According to GLLB-SC, Hf2ZrTiO8 (I-42m) (+1.6% uniaxial strain along [100]) has a calculated band gap Eg of 5.6 eV.
According to PBEsol, monoclinic Mg1 O6 Sn2 Zn1 (#6) (+1% [010] uniaxial strain) has a calculated band gap Eg of 0.4 eV.
According to LDA, rhombohedral N2 Si1 Zn1 (#160) (fixed ZnGeN2 cell) has a calculated band gap Eg of 0.2 eV.
According to AM05, B2 TiRh (Pm-3m) has a calculated band gap Eg of 0.0 eV. Experimentally, TiRh (phase not stated) has a band gap of 0 eV (a metal, no gap).
At the GW (G₀W₀@PBE) level, cubic ZrO2 shows a calculated band gap Eg of 4.8 eV. As measured, it has a band gap of 5.8 eV (cubic fluorite, indirect).
According to PBE+D3(BJ), trigonal Mo1 Nb1 S2 Se2 (#156) (-0.8% isotropic strain within the (0001) plane) has a calculated band gap Eg of 0.0 eV.
According to LDA, cubic In1 S1 (#216) has a calculated band gap Eg of 0.0 eV. As measured, In1 S1 (β, orthorhombic, Pnnm) has a band gap of 2.07 eV (indirect).
According to PBE, LiCaInF6 (P-31c) (on the lattice of LiCaGaF6) has a calculated band gap Eg of 5.8 eV.